We ran DFT-LDA on LiC12 (P6/mmm) and found that its density of states within about 0.4 eV of the Fermi level is 0.124 states/eV per atom.
We ran PBE+rVV10L on TiMoSe4 (Imma) and found that its density of states within about 0.4 eV of the Fermi level is 0.606 states/eV per atom.
We ran DFT (PBE) on Fe9PtNi2 (P4/mmm) (at 15 GPa) and found that its density of states within about 0.4 eV of the Fermi level is 0.978 states/eV per atom, its spin polarisation near the Fermi level is -39.65 % and its largest spin moment on one atom is 2.666 μB.
When TaCo (Pm-3m) is calculated with DFT (PBEsol), the density of states within about 0.4 eV of the Fermi level is 1.097 states/eV per atom and the largest spin moment on one atom is 1.024 μB.
We ran DFT (PBEsol) on NbMo3 (C2/m) (Immm order) and found that its density of states within about 0.4 eV of the Fermi level is 0.529 states/eV per atom and its energy relative to the P2/m order is -12.45 meV/atom.
When MgNi2O4 (Fd-3m) (spins alternating (001) planes) is calculated with DFT (PBEsol), the density of states within about 0.4 eV of the Fermi level is 0.584 states/eV per atom, the largest spin moment on one atom is 0.729 μB and the energy relative to the ferromagnetic start is 28.42 meV per Ni atom.
When HfW2TiO8 (Cmm2) (+1.5% biaxial strain in the (001) plane, other dimensions held) is calculated with DFT-LDA, the density of states within about 0.4 eV of the Fermi level is 0.451 states/eV per atom.
When HfZrV2S8 (P2/m) (+6.75% shear strain between [010] and [100]) is calculated with TPSS, the density of states within about 0.4 eV of the Fermi level is 0.459 states/eV per atom, the spin polarisation near the Fermi level is 73.41 % and the largest spin moment on one atom is 1.109 μB.
We ran DFT (r2SCAN) on Co3NiSi8 (C2/m) (-1% uniaxial strain along [010]) and found that its density of states within about 0.4 eV of the Fermi level is 0.260 states/eV per atom, its energy relative to the unstrained cell is 0.901 meV/atom and its uniaxial stress, positive in tension is -2.215 GPa.
When CuAu-I-type MnPd (+5.4% shear strain between [100] and [001]) is calculated with DFT (PBEsol) (remark: doubtful: the run may have ended in a false, metastable or unconverged electronic or spin state), the density of states within about 0.4 eV of the Fermi level is 0.484 states/eV per atom.
We ran DFT-LDA on Ti4W3IrSi8 (Pm) (at 12 GPa) and found that its density of states within about 0.4 eV of the Fermi level is 0.585 states/eV per atom.
We ran DFT (PBEsol) on MnFeNiO4 (Imma) (at 2.5 GPa) and found that its density of states within about 0.4 eV of the Fermi level is 0.361 states/eV per atom and its largest spin moment on one atom is 3.374 μB.
When Ni5Ge3 (C2/c) is calculated with LAK, the density of states within about 0.4 eV of the Fermi level is 0.521 states/eV per atom.
When cubic BaFeO3 (Pm-3m) (no spin) is calculated with DFT-LDA (remark: doubtful), the density of states within about 0.4 eV of the Fermi level is 1.161 states/eV per atom.
When Cd4CuGaO6 (P2/m) (at 6 GPa) is calculated with DFT (r2SCAN), the density of states within about 0.4 eV of the Fermi level is 0.154 states/eV per atom.
When Ti3Ta5C4 (P3m1) is calculated with DFT (PBEsol), the density of states within about 0.4 eV of the Fermi level is 0.638 states/eV per atom.